Mg2 Mo1 Ru1 in P4mm by r²SCAN => magnitude of e²qQ/h at the Ru site 41.3 MHz, highest Ru NQR frequency 12.4 MHz
Ga1 I6 In3 K2 in C2/m by r2SCAN+rVV10 => magnitude of e²qQ/h at the Ga site 4.59 MHz, highest Ga NQR frequency 2.32 MHz
CrNiPt2 in P4/mmm by r²SCAN => magnitude of e²qQ/h at the Ni site 10.4 MHz, highest Ni NQR frequency 5.18 MHz
Cu2 Ni1 S4 Si1 in Fmm2 by r²SCAN => magnitude of e²qQ/h at the Ni site 25.3 MHz, highest Ni NQR frequency 14.4 MHz, V$_{zz}$(Si) 0.35 ×10²¹ V/m², Si quadrupolar asymmetry parameter η$_Q$ 0.95